Computed values

formula  space group  system  theory  remark  result
Sb in place of one Mo atom 3.1 Å below the Si-terminated tetragonal MoSi2(112) surface  -  -  rev-vdW-DF2  metastable, as a structure with a displaced host atom lies lower  signed vertical distance of Sb above the clean slab's top atoms -2.64 Å; shift of Sb from its lattice site 0.44 Å; shortest Sb–Si distance 2.74 Å; shortest Sb–Mo distance 2.91 Å; atoms-in-molecules (AIM) charge of antimony 0.15 e; largest host-lattice atomic displacement u_max 1.12 Å
gas-phase reaction Rh(EtCp)(CO)2 + H2 → RhH(CO)2 + EtCpH  -  -  r²SCAN-D4//PBE0-D3(BJ)  not checked against measurements; the saddle lies below the separated products; oxidative addition wasn't searched  one-step activation enthalpy at 298 K relative to the separated reactants 135.2 kJ/mol
wurtzite ZnO with Be on 8.33% of the cation sites  -  (0001) film at +2% biaxial strain, one quasi-random Zn44Be4O48 cell, single domain  r2SCAN  the same calculation in r2SCAN+rVV10 missed its lab check  piezoelectric modulus d33,f of a laterally clamped film along the surface normal 7.88 pm/V
Si at the Σ3 CSL twist boundary on the (110) plane of bcc Mo  -  boundary loaded with 1.19 solute atoms per nm²  r2SCAN  this method missed its lab check  solute segregation energy from its most stable site in bulk Mo to the most favourable segregation site (negative for exothermic segregation) -0.13 eV
Si3N4/Si(001) interface  -  N dangling bond (backed by two Si) with added F (charge 0; at the interface; nearest its centre are F at 0.7 Å, N at 0.7 Å and Si at 2.0 Å) in a stack  PBEsol on HSE06 geometries  atoms' shifts narrowly missed their lab check; one small model of the interface  defect-induced initial-state Si 2p binding-energy shift averaged over 2 atoms 3.3 Å from the defect center 0.03 eV; initial-state contribution to the defect-induced N 1s binding-energy shift of an atom 3.4 Å from the defect's center 0.21 eV; initial-state contribution to the defect-induced Si 2p binding-energy shift of an atom 3.8 Å from the defect's center -0.02 eV
an O vacancy with added Cl near the interface of amorphous Al2O3 on bixbyite In2O3(001)  -  1.2 Å into the amorphous Al2O3 from interface 1  HISS  one site in one model; a lower structure may be missing; not checked against measurements  chlorine binding energy relative to the gas-phase atom (Fermi level at the valence-band maximum of In2O3 in the bixbyite structure, positive if favourable) -0.15 eV; E_bind(Cl) (isolated-atom reference, exothermic positive, EF at midgap of bixbyite In2O3) 1.63 eV; binding energy with respect to free atomic chlorine for a Fermi level at the conduction-band edge of bixbyite-type In2O3 (positive means favourable) 3.40 eV
Gd_Hf at the head-to-tail 90° (011) DW in o-HfO2 (Pca21)  -  twin operation (a,c,b) swapping the b and c axes, q = -1, defect position (0.5, 0.5, 0) in the non-polar parent cell, wall area per defect 74 Å²  PBEsol on r²SCAN+rVV10 geometries  not checked against measurements; the two domains differ here, though by symmetry they shouldn't; the periodic cell distorts the wall's potential step; the wall slides freely from some places; uncorrected for its images' field, which can attract the wall  trapping energy of the defect at the domain wall, positive if attractive 0.170 eV
GaN(0001) with 0.75 ML NH2 and 0.25 ML NH3 on the top-layer Ga atoms  -  band of the rock of NH3 bonded to Ga (mixed with the wag of NH2 bonded to Ga; the higher in wavenumber of 2 such; 3 modes per cell), slab model with a cell area of 1.0 nm²  r²SCAN+rVV10  not checked against measurements; the slab has an unscreened polarization field  out-of-plane IR intensity per cell 3.4 km/mol
methylated amorphous SiO2 with 2.8 × 10¹⁴ Si-CH3/cm² and 1.4 × 10¹⁴ OH/cm² (SiOCH model)  -  reaction Ru(PhEt)(Et-chd) → Ru(PhEt)* + Et-chd (Ru(PhEt)(Et-chd) = (1-ethyl-1,4-cyclohexadiene)(ethylbenzene)ruthenium) at a full inhibitor layer of bis(dimethylamino)dimethylsilane (bound by SiMe2(NMe2)2 + H* → SiC4H12N* + C2H7N; 0.7 per nm²), 1.45 nm² periodic slab model  rev-vdW-DF2//r²SCAN+rVV10  not checked against measurements; a spectator ligand has slipped on or left its metal; one patch of a glass that a learned potential made; the slab may have a lower form  reaction energy between isolated reactants and isolated products 3.35 eV
substrate-free Hf0.5Zr0.5O2 film with a thickness of 8 cation layers, cut parallel to the (011) plane of the polar Pca21 crystal  -  c-axis polarization, alternating hafnium and zirconium planes, uptake of 3 H2O per face, negative face gaining 1 H⁺ from the positive face, both per 37 Å² cell  r²SCAN+rVV10  not checked against measurements; sensitive to the arrangement of H; the k-mesh can miss a band edge  bulk-referenced electron affinity (positive polarization face) 1.95 eV; electron affinity E_vac − EC (bulk EC, surface with negative bound polarization charge) 1.12 eV
the aqueous cleavage of the Al-O bond of AlF2(H2O)-OAl(OH)2(H2O) (a cluster model of Al2O3) by F⁻  -  3 further explicit waters, etchant at 1 mol/L, a path on which the metal first binds the new group  r²SCAN-D4/SMD//B3LYP-D4  this method missed its lab check; the metal has fewer neighbors than in many solids, so may react far more easily than its film; the metal may hold too few waters; ωB97M-V's barriers on metals are below measured ones; forms with a further bridge, which can be much lower, were left out  overall free-energy barrier ΔG‡ (25 °C, largest climb from the reactants or any earlier minimum) 32.1 kJ/mol; per-bond log10 TST rate (rate in s⁻¹) for 1 M etchant at T = 25 °C 7.2
an SnS-type monolayer of GeS  -  at +4% strain along the armchair axis with the other axis held, in a form with the polar displacement turned along the zigzag axis, on the polar form's lattice  r2SCAN  not checked against measurements  energy measured from that of the polar phase 1174.24 meV per 4-atom cell
OCH(O)NCHO* dissociation to OCHNCHO* + O* at the (111) surface of copper  -  -  harmonic transition-state theory on rev-vdW-DF2  this method missed its lab check on barriers  log10 kf(200 °C) in s⁻¹ 10.1; log10 kf(300 °C) in s⁻¹ 10.7; log10 kf(400 °C) in s⁻¹ 11.0; lg(k_rev/s⁻¹) at 300 °C, site-normalised, unit coverages 5.6
amorphous In-Ga-Zn-O (In:Ga:Zn = 3:1:1)  -  Zn atom (bonded to 4 O; to 5 O without the defect; 2.56 Å from the defect) at an O vacancy holding one H (charge -1; as H on metal; the missing O was bonded to 2 In and 2 Zn; nearest metals Zn at 2.0 Å, In at 2.3 Å, In at 2.4 Å, Ga at 2.5 Å and Zn at 2.6 Å)  HSE06 on r²SCAN geometries  such values missed their lab check; a learned potential made the glass; it may ionize in a larger cell; metals trap two of the electrons, and in HSE06 such forms are almost never as stable as charge +1  ⁶⁷Zn quadrupolar coupling constant C_Q 15.6 MHz
bare W(110)  -  reaction Ru(EtCp)2 → C14H17Ru* + H* (by C-H scission; Ru(EtCp)2 = bis(ethylcyclopentadienyl)ruthenium) at a full inhibitor layer of ethanol (bound by EtOH → C2H5O* + ½ H2; 6.7 per nm²), 1.48 nm² cell  r²SCAN+rVV10  not checked against measurements  reaction energy from the separated reactants to the adsorbed products 1.18 eV
isolated neutral Mg–Al atom pair  -  lowest state found, E(AB) − E(A) − E(B)  scalar-relativistic ωB97M-V  not checked against measurements  interatomic potential at 2.4 Å 0.239 eV; interatomic potential at 2.6 Å -0.095 eV
isolated neutral Sn–Tl atom pair  -  lowest state found, E(AB) − E(A) − E(B)  scalar-relativistic Hartree-Fock  not checked against measurements; lacks spin-orbit coupling, which matters here  interatomic potential at 2 Å 5.457 eV; interatomic potential at 2.2 Å 1.798 eV; interatomic potential at 2.4 Å 0.032 eV; interatomic potential at 2.6 Å -0.794 eV
Ga-doped polar orthorhombic Hf0.5Zr0.5O2 (Pca2₁) with Ga on 6.25% of cation sites and charge-compensating vacancies on 1.56% of O sites  -  ε = -1% (biaxial), (111) film, Hf15Zr15Ga2O63 SQS supercell, uniform P reversal, spacer and polar layers trading places  LDA  the same calculation in r2SCAN+rVV10 missed its lab check; real films switch at far lower fields  ideal coercive field from the steepest point of the switching energy profile, forward 6.0 MV/cm; backward intrinsic coercive field (maximum-slope estimate from the switching path) 5.4 MV/cm
p(2×2)-O/Ir(111) (0.25 ML, fcc hollow)  -  surface O atom (bonded to H and 2 Ir; donating an H bond to Br; 0.4 Å above the adsorbate-free surface's top heavy atom) beside reacted HBr (split into Br (on Ir) and H (on O)), surface coverage 0.98 nm⁻²  r²SCAN on r²SCAN+rVV10 geometries  other products may be lower  ground-state Bader charge of O -1.04 e; q_Bader(O) with the core hole (hole charge included) -0.79 e
clean Si0.5Ge0.5(001)-2×1, strained to the lattice of Si (−2.0%)  -  reaction GeH4(g) → GeH3* + H* (dissociative adsorption) at the two atoms of one dimer (bare Ge and bare Ge), 2.36 nm² cell  HSE06-D3(BJ)//r²SCAN+rVV10  not checked against measurements; one random arrangement of the alloy  binding energy before reaction (negative if bound) -0.45 eV; product energy referenced to the separated reactants -1.74 eV
gas-phase ion-pair formation e⁻ + MoO(OMe) → MoO⁻ + OCH3⁺ (rearranged) + e⁻  -  -  PBE0-D3(BJ)//ωB97X-D3(BJ)  not checked against measurements; a ground state's spin is unsure  thermochemical threshold at 0 K 10.77 eV
molybdenum monophosphide (MoP)  P-6m2  free-standing (0001) nanofilm (thickness 1.75 nm), 11-atomic-layer slab, Mo termination on both surfaces, ordered N overlayer adsorbed on the upper one at a coverage of 5.5 atoms/nm², 300 K, current ∥ [11-20]  r2SCAN  not checked against measurements  ballistic-limit G/W (chemical potential shift Δμ = -0.2 eV) 9.94 G₀/nm; ballistic-limit G/W (chemical potential shift Δμ = -0.1 eV) 10.0 G₀/nm; ballistic-limit G/W (chemical potential shift Δμ = +0.1 eV) 9.68 G₀/nm; ballistic-limit G/W (chemical potential shift Δμ = +0.2 eV) 9.41 G₀/nm
aqueous species Hf(HO2)(O2)(OH)3(H2O)²⁻  -  pentagonal bipyramidal, singlet, ligand bound by 3 O, protonated at O; ligand, in any protonation state: peroxide  ωB97M-V/SMD//B3LYP-D4 with 12 explicit outer waters  -  summed IAO partial charge of the outer waters -0.73 e
molybdenum(IV) chloride (MoCl4)  P-31m  -  rev-vdW-DF2  not checked against measurements; has imaginary modes; open d shells are described poorly without a U  harmonic formation free energy at 200 °C relative to solid Mo and gaseous Cl2 at 1 bar -0.669 eV/atom; harmonic formation free energy at 300 °C relative to solid Mo and gaseous Cl2 at 1 bar -0.606 eV/atom; harmonic formation free energy at 400 °C relative to solid Mo and gaseous Cl2 at 1 bar -0.543 eV/atom